Compound  Case  Method  Displacement of Mo along the outward surface normal after 13.95 fs [Å]  Displacement of Mo along the outward surface normal after 27.15 fs [Å]  Displacement of Mo along the outward surface normal after 42.55 fs [Å]  Displacement of Mo along the outward surface normal after 57.95 fs [Å]  Displacement of Mo along the outward surface normal after 77.75 fs [Å]  Displacement of Mo along the outward surface normal after 104.15 fs [Å]
clean Mo(110) surface after addition of 10.7 H/nm²  recoil ejection of Mo from the surface, Mo launched straight out along the surface normal, E_recoil = 8.651 eV, 10×Mo-Mo + 3×Mo-H bonds, 1.06 Å under the highest atom, A = 0.84 nm², T = 0 K, one run  r2SCAN molecular dynamics  0.56  1.05  1.56  2.01  2.50  3.03